Calculations on RbLiCl2 (Cmcm) with r2SCAN+rVV10 yield a high-frequency edge of the phonon DOS of 425 cm-1, a frequency of the uppermost LO branch as q → 0 of 425 cm-1, a DOS-weighted average phonon frequency ω_av of 168 cm-1, a T_D derived from the average phonon frequency of 322 K, a maximum phonon gap of 87 cm-1 and a zero-point energy correction of 31.3 meV/atom.